We ran HISS on an O3≡Si• dangling bond near the SiO2/Si(110) interface (4.3 Å into the amorphous SiO2 from interface 2, total charge 0, reaction: Si• + H2O → Si-OH + H) (remark: one path at one site in one model; an end point may not be fully relaxed; the path dips below its start; not checked against measurements) and found that its energy of the initial state with respect to the neutral dangling bond plus free H2O is 0.04 eV.
When Si3≡C• adatom over a second-layer C near the polar-face SiO2/4H-SiC interface (0.5 Å into the amorphous SiO2 from interface 1, the Si face, (0001), of 4H-SiC against SiO2, total charge 0, reaction: among the atoms of C• + H2O, a step that breaks Si-C and O-H and forms C-H) is calculated with LC-ωPBE (remark: one path at one site in one model; the start is hardly a minimum; not checked against measurements), the energy of the initial state with respect to the neutral dangling bond plus free H2O is 0.10 eV.